First-principles data

crystal; space group; method; result
Ti4Fe; I4/mmm; r2SCAN; "Ti 3d orbital occupancy per atom 3.0; occupied Ti 3d band centre relative to E_F -1.40 eV; Fe 3d orbital occupancy per atom 7.0; occupied Fe 3d band centre relative to E_F -1.90 eV"
Cu6Zn3Sn3Se4S8; Cm; r2SCAN; "Sn 5p orbital occupancy per atom 2.0; Se 4p orbital occupancy per atom 4.8; VBM-referenced center of mass of the occupied Se 4p partial DOS -3.71 eV; S 3p orbital occupancy per atom 4.9; VBM-referenced center of mass of the occupied S 3p partial DOS -4.27 eV"
Ba4YBi3O12; Im-3m; r2SCAN; "Bi 6p orbital occupancy per atom 1.2; occupied Bi 6p band centre relative to E_F -5.28 eV; O 2p orbital occupancy per atom 5.1; occupied O 2p band centre relative to E_F -3.22 eV"
Rb3HBrCl; P21/m; r²SCAN+rVV10; "Cl 3p orbital occupancy per atom 5.8; VBM-referenced center of mass of the occupied Cl 3p partial DOS -2.70 eV"